Calculations on antimony replacing lead (Sb<sub>Pb</sub>) (site 3 of 3) in Pb<sub>6</sub>SeTe<sub>5</sub> [P-3m1, no. 164] (1 of 18 replaced) with AM05 (remark: doubtful: it includes the strain energy of another functional's geometry) yield a substitution energy of 1.35 eV. Calculations on aluminum replacing zinc (Al<sub>Zn</sub>) (site 2 of 3) in 6H-ZnS (1 of 18 replaced) with DFT-PBEsol yield a substitution energy of 1.14 eV. Calculations on aluminum replacing molybdenum (Al<sub>Mo</sub>) in ordered W<sub>0.5</sub>Mo<sub>0.5</sub>Se<sub>2</sub> [P-6m2, no. 187] (1 of 4 replaced) with DFT-PBE (remark: doubtful: it includes the strain energy of another functional's geometry) yield a substitution energy of 2.76 eV. Calculations on Cl substituting for O (site 3 of 4) in LaAgHf2O6 [Pmn21] (1 in 24) with DFT-PBE (remark: doubtful) yield a substitution energy of 4.24 eV. With DFT-r2SCAN, we obtain for bismuth replacing zirconium (Bi<sub>Zr</sub>) in ZrO<sub>2</sub> [Ccce, no. 68] ((110)-oriented, in-plane biaxial strain of +2%, 1 of 8 sites doped) (remark: doubtful: it includes the strain energy of another functional's geometry) a substitution energy of 8.72 eV. Calculations on phosphorus replacing carbon (P<sub>C</sub>) (4-fold site) in InAl<sub>3</sub>C<sub>3</sub> [P-6m2, no. 187] (1 of 12 replaced) with PET-OMAD-S (machine-learned potential) yield a substitution energy of -1.79 eV. With PBE+D3, we obtain for zinc replacing indium (Zn<sub>In</sub>) (site 2 of 2) in In<sub>2</sub>GaP<sub>3</sub> [P3m1, no. 156] (1 of 8 replaced) a substitution energy of 0.32 eV. With PBE+D3(BJ), we obtain for P substituting for S in Janus PtSSe [P3m1] (1 in 9) a substitution energy of 0.24 eV. With DFT (LDA), we obtain for As substituting for C (site 2 of 6) in ZrSiC2 [P3m1] (1 in 24) (remark: doubtful: it includes the strain energy of another functional's geometry) a substitution energy of 0.37 eV. With DFT-PBEsol, we obtain for germanium replacing silicon (Ge<sub>Si</sub>) in sillimanite (Al<sub>2</sub>SiO<sub>5</sub>) [Pnma, no. 62] (1 of 4 replaced) (remark: doubtful: it includes the strain energy of another functional's geometry) a substitution energy of 3.68 eV. With MACE-MPA-0 (machine-learned potential), we obtain for cadmium replacing magnesium (Cd<sub>Mg</sub>) in Ba<sub>2</sub>MgInGe<sub>2</sub> [Pmm2, no. 25] (1 of 4 replaced) a substitution energy of -0.05 eV. With DFT-PBEsol, we obtain for phosphorus replacing germanium (P<sub>Ge</sub>) (site 3 of 3) in SnSi<sub>5</sub>Ge<sub>6</sub> [P31m, no. 157] (1 of 18 replaced) (remark: doubtful: it includes the strain energy of another functional's geometry) a substitution energy of 0.27 eV. Calculations on Se substituting for Te (next to 3 W) in WMoTe4 [P-6m2] (1 in 16) with DFT (LDA) (remark: doubtful: it includes the strain energy of another functional's geometry) yield a substitution energy of -0.67 eV. Calculations on platinum replacing nickel (Pt<sub>Ni</sub>) in LaNi<sub>2</sub>Ge<sub>2</sub> [I4/mmm, no. 139] (1 of 10 replaced) with PET-OMat-S (machine-learned potential) yield a substitution energy of -0.54 eV. With PBE+D3(BJ), we obtain for V substituting for W (next to 6 S) in WSSe [P-6m2] (1 in 8) a substitution energy of -0.25 eV. Calculations on chlorine replacing sulfur (Cl<sub>S</sub>) (next to 3 Sn) in TiSnS<sub>2</sub>Te<sub>2</sub> [P3m1, no. 156] (1 of 8 replaced) with PBE+D3(BJ) yield a substitution energy of -0.50 eV. Calculations on Cu substituting for Li (next to 1 Cd, 10 Li and 3 Zn) in Li6CdZn [R-3m] (1 in 24) with LAK (remark: doubtful: it includes the strain energy of another functional's geometry) yield a substitution energy of 0.11 eV. Calculations on sulfur replacing phosphorus (S<sub>P</sub>) in ordered AlP<sub>0.25</sub>As<sub>0.5</sub>Sb<sub>0.25</sub> [Pmm2, no. 25] (1 of 4 replaced) with MACE-MPA-0 (machine-learned potential) yield a substitution energy of -0.20 eV. Calculations on gallium replacing mercury (Ga<sub>Hg</sub>) in ordered Hg<sub>0.5</sub>Zn<sub>0.5</sub>Se [R3m, no. 160] (biaxial ε<sub>∥</sub> = -1% in (0001) ({111} in cubic indices), 1/7 substitution) with DFT-PBEsol (remark: doubtful) yield a substitution energy of -0.30 eV. Calculations on tin replacing scandium (Sn<sub>Sc</sub>) in rock-salt ScN [Fm-3m, no. 225] (1 of 16 replaced) with DFT-PBEsol yield a substitution energy of 4.82 eV. With PW91, we obtain for bismuth replacing silicon (Bi<sub>Si</sub>) (site 1 of 3) in 6H-SiC [P6<sub>3</sub>mc, no. 186] (1 of 24 replaced) (remark: doubtful: it includes the strain energy of another functional's geometry) a substitution energy of 6.53 eV. Calculations on antimony replacing sulfur (Sb<sub>S</sub>) (next to 3 W) in TaWS<sub>4</sub> [P-6m2, no. 187] (1 of 16 replaced) with DFT (LDA) (remark: doubtful: it includes the strain energy of another functional's geometry) yield a substitution energy of 2.61 eV. With DFT (LDA), we obtain for Sb substituting for Si (next to 4 Al, 2 In and 3 Mg) in MgInAl2Si2 [Pmn21] (1 in 8) a substitution energy of 0.12 eV. Calculations on selenium replacing antimony (Se<sub>Sb</sub>) (next to 4 Al) in GaAl<sub>2</sub>Sb<sub>3</sub> [I-4m2, no. 119] (1 of 15 replaced) with SevenNet-0+D3(BJ) (machine-learned potential) yield a substitution energy of -1.03 eV. With PW91, we obtain for lanthanum replacing yttrium (La<sub>Y</sub>) in YNbO<sub>4</sub> [P2<sub>1</sub>, no. 4] (1 of 4 replaced) (remark: doubtful: it includes the strain energy of another functional's geometry) a substitution energy of 0.57 eV. Calculations on phosphorus replacing sulfur (P<sub>S</sub>) in lautite (CuAsS) (1 of 8 replaced) with r2SCAN+SOC (remark: doubtful: it includes the strain energy of another functional's geometry) yield a substitution energy of 0.75 eV. Calculations on Pd substituting for Co in hcp Co [P63/mmc] (1 in 36) with MACE-MPA-0 (machine-learned potential) yield a substitution energy of 0.45 eV. With PET-OMAD-S (machine-learned potential), we obtain for gallium replacing magnesium (Ga<sub>Mg</sub>) in ordered Sc<sub>3</sub>Mg<sub>0.5</sub>Cd<sub>0.5</sub>C [Fm-3m, no. 225] (1 of 4 replaced) a substitution energy of -1.74 eV. With DFT-r2SCAN, we obtain for tantalum replacing niobium (Ta<sub>Nb</sub>) in NbMoN<sub>2</sub> [P-6m2, no. 187] (1 of 8 replaced) a substitution energy of 0.03 eV. With rev-vdW-DF2, we obtain for antimony replacing selenium (Sb<sub>Se</sub>) in TaWS<sub>3</sub>Se [P3m1, no. 156] (1 of 4 replaced) a substitution energy of 2.12 eV. With DFT-PBEsol, we obtain for tin replacing nitrogen (Sn<sub>N</sub>) in Ga<sub>2</sub>NAs [R3m, no. 160] (1 of 7 replaced) a substitution energy of 0.27 eV. With DFT-PBE, we obtain for Sb substituting for Ta in ZrTaTe4 [P-3m1] (1 in 4) (remark: doubtful: it includes the strain energy of another functional's geometry) a substitution energy of 0.93 eV.